Computed values

formula & case & theory & remark & pre-exponential factor at 300 °C [s⁻¹] \\
\hline
Si migration at Ru(10$\bar{1}$1) (toward the bulk) & 1.5 Si/nm², surface → subsurface (2.15–4.3 Å), most stable sites & rev-vdW-DF2 & not checked against measurements; the saddle leads to a state with a displaced host atom & 2.7e+12 \\